CsAgPtBr$_{6}$ (P312, No. 149) by r2SCAN+rVV10 -> calculated direct band gap with SOC 1.22 eV
CaBiTaO6 (P-31c) by r2SCAN -> calculated direct band gap with SOC 2.30 eV
RbH$_{2}$ICl$_{8}$ (P$\bar{1}$, No. 2) by r2SCAN+rVV10 -> calculated direct band gap with SOC 2.38 eV
Hg1 K2 Sn1 Te4 (I-42m) by r2SCAN+rVV10 -> calculated direct band gap with SOC 0.87 eV